| crystal | space group | functional | AFQMC cohesive energy [eV per atom] | correlation fraction of the cohesive energy (E$_{coh}$^corr/E$_{coh}$) [%] | experiment |
|---|---|---|---|---|---|
| CaN$_{2}$Zn$_{2}$ | P-3m1 | AFQMC on cohesion (with the RPA's size correction) | 3.38 | 56 | - |
| lead metaantimonate | P-31m | AFQMC on cohesion (with the RPA's size correction) | 4.35 | 55 | - |
| CaCl2-type CaBr2 | Pnnm | AFQMC on cohesion (with the RPA's size correction) | 3.91 | 23 | cohesive energy = 263.8 kcal/mol (298 K) |
| AsBeLi | P4/nmm | AFQMC on cohesion (with the RPA's size correction) | 3.28 | 38 | - |
| CsPRb$_{2}$ | Fm-3m | AFQMC on cohesion (with the RPA's size correction) | 1.72 | 73 | - |
| CsCl-type sodium hydride | - | AFQMC on cohesion (with the RPA's size correction) | 1.88 | 35 | NaH (Fm-3m): cohesive energy = 91.7 kcal/mol (atomization energy per formula unit) |
| Ca4P2O | I4/mmm | AFQMC on cohesion (with the RPA's size correction) | 4.27 | 35 | - |
| antifluorite rubidium monoxide | - | AFQMC on cohesion (with the RPA's size correction) | 2.54 | 64 | cohesive energy = 2.58 eV per atom (heats of formation) |
| CaLi$_{2}$N$_{2}$Sr | P-4m2 | AFQMC on cohesion (with the RPA's size correction) | 3.38 | 51 | - |
| LiBaF3 | Pm-3m | AFQMC on cohesion (with the RPA's size correction) | 5.03 | 26 | - |
| CaH$_{4}$Zn | I-42m | AFQMC on cohesion (with the RPA's size correction) | 2.41 | 28 | - |
| CsO$_{4}$PbTl | P2/m | AFQMC on cohesion (with the RPA's size correction) | 3.63 | 63 | - |
| Mg$_{3}$NP | Pm-3m | AFQMC on cohesion (with the RPA's size correction) | 3.51 | 44 | - |
| cristobalite-like germanium diselenide | I-42d | AFQMC on cohesion (with the RPA's size correction) | 3.39 | 52 | GeSe2 (phase not stated): cohesive energy = 3.14 eV per atom (heats of formation) |
| barium aluminate | Ama2 | AFQMC on cohesion (with the RPA's size correction) | 6.22 | 29 | - |
| MgBe2P2 | P-3m1 | AFQMC on cohesion (with the RPA's size correction) | 3.75 | 38 | - |
| TlCl | Pm-3m | AFQMC on cohesion (with the RPA's size correction) | 3.02 | 43 | cohesive energy = 508 kJ/mol (heats of formation) |
| BaCuSF | P4/nmm | AFQMC on cohesion (with the RPA's size correction) | 4.61 | 34 | - |
| Be2SiON2 | Cmc21 | AFQMC on cohesion (with the RPA's size correction) | 5.98 | 30 | - |
| Cu3PS4 | I-42m | AFQMC on cohesion (with the RPA's size correction) | 3.71 | 56 | - |
| (H3O)F | Pnma | AFQMC on cohesion (with the RPA's size correction) | 3.47 | 35 | - |
| delafossite copper gallium oxide | R-3m | AFQMC on cohesion (with the RPA's size correction) | 4.60 | 45 | - |
| B2 rubidium bromide | - | AFQMC on cohesion (with the RPA's size correction) | 3.10 | 28 | RbBr (Fm-3m): cohesive energy = 3.05 eV per atom |